When BaIrZn2Sn (P4/mmm) is calculated with r²SCAN, the D(EF) with spin-orbit interaction is 0.61 per eV per atom.
When BaAuZnSn2 (I-4m2) is calculated with r²SCAN, the D(EF) with spin-orbit interaction is 0.34 per eV per atom.
We ran r²SCAN on Sr12MgAu5 (Immm) and found that its D(EF) with spin-orbit interaction is 0.87 per eV per atom.
We ran r²SCAN on U2PN2 (P-3m1) and found that its D(EF) with spin-orbit interaction is 0.57 per eV per atom.